DFT results

Within harmonic transition-state theory on RPBE//rev-vdW-DF2, the reaction MoOF4* → MoF4* + O* on Mo(110) precovered with 7.1 CH3 per nm² (1.12 nm² cell) (remark: the layer rearranges into a higher form than its reference, and a lower one may exist; any barrier to entering the layer is left out; may be too fast, as any rise to the separated fragments isn't counted) is found to have a log10 of the reaction probability per collision from the gas (300 °C, if the layer doesn't block it) of -14.3.
the reaction CH3CH2I* → CH2CH2I* + H* on Ir(111) precovered with 1.9 (EtCp) per nm² (1.61 nm² cell) was studied in harmonic transition-state theory on r2SCAN+rVV10//rev-vdW-DF2 (remark: the same calculation in rev-vdW-DF2 missed its lab check on clean surfaces' barriers; any barrier to entering the layer is left out; further bonds break past the saddle), where its log10 of the reaction probability per collision from the gas (300 °C, if the layer doesn't block it) equals 0.0.
CH3CH2I* → CH2CH2I* + H* on Ru(0001) precovered with 2.9 CH2CHCH2/nm² (simulation cell of 1.02 nm² in the surface plane) was studied in harmonic transition-state theory on r2SCAN+rVV10//rev-vdW-DF2 (remark: the same calculation in rev-vdW-DF2 missed its lab check on clean surfaces' barriers; any barrier to entering the layer is left out), where its log10 of the reaction probability per collision from the gas (300 °C, if the layer doesn't block it) equals -0.1.
Si3H8* → SiH3SiH2SiH2* + H* on Ru/Si-terminated CsCl-type RuSi(110) with 12.3 O/nm² preadsorbed (simulation cell of 0.97 nm² in the surface plane) was studied in harmonic transition-state theory on rev-vdW-DF2 (remark: this method missed its lab check on clean surfaces' barriers; the layer has a lower arrangement that the search missed; the surface itself rearranges; counts from the reactant's rearranged layer; the search may have missed a lower arrangement of the layer; may include a further rebuilding of the surface; any barrier to entering the layer is left out), where its log10 of the reaction probability per collision from the gas (300 °C, if the layer doesn't block it) equals -6.2.
Within harmonic transition-state theory on rev-vdW-DF2, the reaction Sc(acac)3* → Sc(CH3C(O)CHC(CH2)O)(acac)2* + H* on Al/Sc-terminated Al3Sc(111) precovered with 4.9 CH3 per nm² (2.03 nm² cell, acac: acetylacetonate) (remark: this method missed its lab check on clean surfaces' barriers; any barrier to entering the layer is left out; may be too fast, as any rise to the separated fragments isn't counted) is found to have a log10 of the reaction probability per collision from the gas (300 °C, if the layer doesn't block it) of -5.4.
the reaction Al(CH3)2Cl* → Al(CH3)Cl* + CH3* on Al/Ni-terminated NiAl(110) precovered with 3.0 (EtCp) per nm² (simulation cell of 1.64 nm² in the surface plane) was studied in harmonic transition-state theory on optB88-vdW//rev-vdW-DF2 (remark: the same calculation in rev-vdW-DF2 missed its lab check on clean surfaces' barriers; may be too fast, as any rise to the separated fragments isn't counted), where its log10 of the reaction probability per collision from the gas (300 °C, if the layer doesn't block it) equals -11.3.
Within harmonic transition-state theory on r2SCAN+rVV10//rev-vdW-DF2, the reaction RhH(CO)4* → RhH(CO)3* + CO* on Rh(111) precovered with 7.9 CO per nm² (1.01 nm² cell) (remark: the same calculation in rev-vdW-DF2 missed its lab check on clean surfaces' barriers; the saddle has no imaginary mode on a rigid slab; the slab's lower magnetic state isn't used; may be too fast, as any rise to the separated fragments isn't counted) is found to have a log10 of the reaction probability per collision from the gas (300 °C, if the layer doesn't block it) of 0.0.
Within harmonic transition-state theory on r2SCAN+rVV10//rev-vdW-DF2, the reaction Co(Me-amd)2* → Co(CH3NC(CH2)NCH3)(Me-amd)* + H* on Si-terminated CoSi2(111) precovered with 2.7 N(CH3)2 per nm² (1.49 nm² cell, Me-amd: N,N'-dimethylacetamidinate) (remark: the same calculation in rev-vdW-DF2 missed its lab check on clean surfaces' barriers; may be too fast, as any rise to the separated fragments isn't counted; may be bound too weakly, as this method favours another spin) is found to have a log10 of the reaction probability per collision from the gas (300 °C, if the layer doesn't block it) of 0.0.
the reaction Ni(EtCp)2* → Ni(cyclo[C(CHCH3)CHCHCHCH])(EtCp)* + H* on Ni/Si-terminated NiSi(111) precovered with 3.9 I per nm² (simulation cell of 1.54 nm² in the surface plane) was studied in harmonic transition-state theory on rev-vdW-DF2 (remark: this method missed its lab check on clean surfaces' barriers; the layer rearranges into a higher form than its reference, and a lower one may exist; any barrier to entering the layer is left out; may be too fast, as any rise to the separated fragments isn't counted), where its log10 of the reaction probability per collision from the gas (300 °C, if the layer doesn't block it) equals -0.1.
the reaction Si3H8* → SiH3SiHSiH3* + H* on Si-terminated TaSi2(10-12) precovered with 7.9 CH3 per nm² (1.53 nm² cell) was studied in harmonic transition-state theory on optB88-vdW//rev-vdW-DF2 (remark: the same calculation in rev-vdW-DF2 missed its lab check on clean surfaces' barriers; the layer has a lower arrangement that the search missed; the saddle has no imaginary mode on a rigid slab; the surface itself rearranges; counts from the reactant's rearranged layer; the top may be too high, as its layer is in a higher form than the reactant's; any barrier to entering the layer is left out; the saddle is mainly another motion than the bond's breaking; further bonds break past the saddle), where its log10 of the reaction probability per collision from the gas (300 °C, if the layer doesn't block it) equals -19.1.